Simulation summary

Formula & Case & Method & Remark & Activation energy from the adsorbed reactant [eV] \\
\hline
reaction Ru(PhEt)(chd)* → Ru(chd)* + PhEt* on Ru(0001) precovered with 1.3 PhEt per nm² & 1.59 nm² cell, PhEt: ethylbenzene, chd: 1,3-cyclohexadiene & rev-vdW-DF2 & this method missed its lab check on clean surfaces' barriers; the saddle is mainly another motion than the bond's breaking & 1.06 \\
detachment of CH3C(O)CHC(CH2)O from the Mo adatom of Mo(CH3C(O)CHC(CH2)O)* on Mo(321), with CH3C(O)CHC(CH2)O remaining on the surface & - & optB88-vdW//rev-vdW-DF2 & the same calculation in rev-vdW-DF2 missed its lab check & 0.75 \\